Calculated properties

## HfPtS4 [P2/m], sheet, 1 layer
PBE+D3(BJ) results
remark: doubtful: the cell's symmetry or starting geometry may have kept it from a lower structure
cleavage energy Ecl: 0.44 J/m2

## ScCu2GaO4 [P-3m1], (11-20) surface, 6.2 Å film
HSE06 results
theoretical lowest direct band-gap energy E_dir: 2.463 eV